Calculated properties

When Fe2Pb (P6_3/mmc, no. 194) is calculated with GGA-PBE, the near-Fermi-level density of states (DOS, window half-width ≈ 0.2 eV) is 0.932 states/eV per atom, the electron spin polarization in an energy window around EF is -62.77 % and the maximum local spin moment is 2.624 μ_B.
When LiCdPtSn (F-43m) is calculated with WC+SOC, the near-Fermi-level density of states (DOS, window half-width ≈ 0.2 eV) is 0.247 states/eV per atom and the mean Fermi velocity ⟨vF⟩ is 9.863 10⁵ m/s.
When AuHf2 (I4/mmm, no. 139) is calculated with GGA-PBEsol, the near-Fermi-level density of states (DOS, window half-width ≈ 0.2 eV) is 0.365 states/eV per atom and the mean Fermi velocity ⟨vF⟩ is 4.842 10⁵ m/s.
When Co2HfSi2 (I4/mmm, no. 139) (at p = 8 GPa) is calculated with GGA-PBEsol, the near-Fermi-level density of states (DOS, window half-width ≈ 0.2 eV) is 0.467 states/eV per atom.
We ran revPBE on HfSi4Ti (Amm2, no. 38) (uniaxial strain ε = +0.75% along [100]) and found that its near-Fermi-level density of states (DOS, window half-width ≈ 0.2 eV) is 0.243 states/eV per atom, its strain energy is 0.607 meV/atom and its σ_uniaxial (tensile > 0) is 1.708 GPa.
When MoSSnTe3 (P3m1, no. 156) (keeping the TiMoSTe3 lattice) is calculated with r2SCAN+rVV10, the near-Fermi-level density of states (DOS, window half-width ≈ 0.2 eV) is 0.431 states/eV per atom.
When MoN2Ta (R-3m, no. 166) is calculated with rev-vdW-DF2, the near-Fermi-level density of states (DOS, window half-width ≈ 0.2 eV) is 0.673 states/eV per atom and the mean Fermi velocity ⟨vF⟩ is 5.513 10⁵ m/s.
We ran r²SCAN on Ti2MoRu (P4/mmm) and found that its near-Fermi-level density of states (DOS, window half-width ≈ 0.2 eV) is 0.713 states/eV per atom and its mean Fermi velocity ⟨vF⟩ is 5.416 10⁵ m/s.
When CoMn6Mo (P-6m2, no. 187) is calculated with GGA-PBEsol, the near-Fermi-level density of states (DOS, window half-width ≈ 0.2 eV) is 1.346 states/eV per atom.
We ran GGA-PBE on C2TaW (Pmm2, no. 25) ((001)-plane biaxial strain: +1%) and found that its near-Fermi-level density of states (DOS, window half-width ≈ 0.2 eV) is 0.636 states/eV per atom, its mean Fermi velocity ⟨vF⟩ is 3.607 10⁵ m/s, its strain energy is 4.843 meV/atom and its half-trace of the in-plane stress tensor (compression negative) is 6.948 GPa.
We ran vdW-DF-cx on MgHgSe2 (R-3m) (remark: doubtful) and found that its near-Fermi-level density of states (DOS, window half-width ≈ 0.2 eV) is 0.101 states/eV per atom.
When CrMnTe2 (R3m, no. 160) is calculated with SCAN, the near-Fermi-level density of states (DOS, window half-width ≈ 0.2 eV) is 0.403 states/eV per atom, the mean Fermi velocity ⟨vF⟩ is 4.211 10⁵ m/s, the electron spin polarization in an energy window around EF is 100 % and the maximum local spin moment is 4.344 μ_B.